HISS run on hydrogen interstitial defect in a-Ga-Zn-O, Ga/Zn = 1/5 (remark: a learned potential made the glass; not checked against measurements; leaves out levels buried in the valence band; some of its traps are shallow in r2SCAN, and may ionise in a larger cell) finished: standard deviation over sites of the filled Kohn-Sham defect level (charge -1, as a hydroxyl beside two trapped electrons) = 0.53 eV
transition-state theory on rev-vdW-DF2//r2SCAN+rVV10 run on amorphous HfO2 with 6.7 OH per 100 Å² of surface, reaction O-H* + Ru(cymene)(chd) → O-Ru(cymene)(chd·H)* (Ru(cymene)(chd) = (1,3-cyclohexadiene)(p-cymene)ruthenium), 1.19 nm² slab cell, gas phase at 10 Pa (remark: this method missed its lab check on sticking probabilities; a lower path may exist; one patch of a glass that a learned potential made) finished: Arrhenius activation energy for reaction from the adsorbed state (250 °C) = 0.99 eV, lg(k/s⁻¹) for the reaction starting from the adsorbed state, 250 °C = 2.4, log10 of the rate constant of the reverse reaction in s⁻¹ at 250 °C = 8.1, log10 of forward reaction events per site per second at 250 °C, disregarding the reverse reaction = -1.9
CCSD(T)//ωB97X-D3(BJ) run on reaction WH2F4(g) + e⁻ → WH2F3⁻(g) + F(g) (remark: not checked against measurements; a ground state's spin is unsure) finished: thermodynamic threshold energy at 0 K = 2.55 eV
HSE06 on r2SCAN geometries run on In-Zn-O in the amorphous phase (In:Zn at. ratio 2:1), In atom (bonded to 5 O; 3.75 Å from the defect) at interstitial H (charge -1; as H on metal; nearest metals In at 1.9 Å, In at 2.1 Å, In at 3.6 Å, In at 3.7 Å and In at 3.8 Å) (remark: such values missed their lab check, which had only other elements; a learned potential made the glass; usually not the lowest form at this charge) finished: C_Q (e²qQ/h) of ¹¹⁵In = -312 MHz
a collision-limit estimate on ωB97M-V//PBE0-D3(BJ) run on gas-phase reaction InCl3(NCMe) → InCl3 + MeCN, NCMe: acetonitrile (remark: not checked against measurements) finished: upper bound on log10(k∞/s⁻¹) at 200 °C = 7.1, upper bound on log10(k∞/s⁻¹) at 300 °C = 8.8, upper bound on log10(k∞/s⁻¹) at 400 °C = 10.0
RPBE//rev-vdW-DF2 run on reaction Mo(N(CH3)2)4(g) + 8 H2O(g) → Mo(s) + 8 CO(g) + 20 H2(g) + 2 N2(g) (remark: this method missed its lab check, putting depositions too far uphill) finished: electronic energy of reaction = 14.03 eV, Gibbs free energy of reaction at 200 °C and 1 bar partial pressure of each gas = -3.22 eV, Gibbs free energy of reaction at 300 °C and 1 bar partial pressure of each gas = -5.92 eV, Gibbs free energy of reaction at 400 °C and 1 bar partial pressure of each gas = -8.66 eV
DFT-PBEsol run on perovskite SrTiO3 with 1 Sr replaced by Y and 1 Ti by Al in a supercell of 8 formula units, SG P1, 1 SQS cell, unstressed, pc axes a ≤ b ≤ c (remark: the same calculation in r2SCAN+rVV10 missed its lab check; the cell is polar, so this may be a frozen ferroelectric's response; omits the quantum motion that keeps real SrTiO3 non-polar) finished: soft TO mode frequency for E ∥ a = 81 cm^-1, soft-mode wavenumber along b = 78 cm^-1, soft phonon frequency for polarization along c = 81 cm^-1, ratio of the soft-mode dielectric strength to the ionic permittivity along a = 0.32, b-axis soft-mode contribution normalized to the b-axis ionic dielectric constant = 0.20, soft-mode fraction of the ionic dielectric constant along c = 0.11
DFT-r2SCAN run on Ga-Zn-O in the amorphous phase (Ga:Zn at. ratio 2:1), O atom (bonded to 3 Ga; 3.10 Å from the defect) at an O vacancy holding one H (charge -1; as H on metal; the missing O was bonded to 3 Ga; nearest metals Ga at 1.4 Å, Ga at 1.6 Å, Ga at 2.2 Å, Ga at 3.4 Å and Zn at 3.4 Å) (remark: such values missed their lab check; a learned potential made the glass; metals trap two of the electrons, and in HSE06 such forms are almost never as stable as charge +1) finished: C_Q(¹⁷O) = 6.03 MHz, asymmetry parameter of the nuclear quadrupole interaction = 0.16
r2SCAN+rVV10 run on Mg-doped, O-deficient tetragonal Hf0.5Zr0.5O2 (P42/nmc) with Mg on 6.25% of cation sites and compensating vacancies on 3.12% of O sites, epitaxially strained to the (001) plane of the polar phase at -2% biaxial strain, in its own lowest-energy orientation, single Hf15Zr15Mg2O62 SQS (remark: the tetragonal cell is distorted, and is tetragonal only on average) finished: density ρ = 8.070 g cm⁻³, effective frequency of the polar phonons = 235 cm^-1
r2SCAN with HSE06 band edges run on α-Si3N4 [P31c], Sb on Si's site, on the 6c site with 4 N neighbours at a mean 1.74 Å (remark: the host's gap may be too narrow; this method missed its lab check) finished: transition level ε(+1/−1) measured from the VBM = 3.14 eV, transition level ε(+1/−1) measured down from the CBM = 2.99 eV
rev-vdW-DF2 run on SiHN(CH3)2* decomposition to N(CH3)2* + SiH* on an Ni-terminated δ-Ni2Si(100) slab with axes labelled so that b < a < c (remark: not checked against measurements) finished: reaction energy with each species adsorbed separately = 0.33 eV
LAK + Boltzmann transport with a constant mean free path run on YCu2Si2 [I4/mmm], r2SCAN structure (remark: not checked against measurements) finished: orbital MR (B ⊥ I, Bλ = 100 T nm, three-axis average) = 0.78 %, orbital MR (B ⊥ I, Bλ = 1000 T nm, three-axis average) = 23 %, orbital Δρ∥/ρ0 averaged over three axes at Bℓ = 100 T·nm = 0.64 %, orbital Δρ∥/ρ0 averaged over three axes at Bℓ = 1000 T·nm = 19 %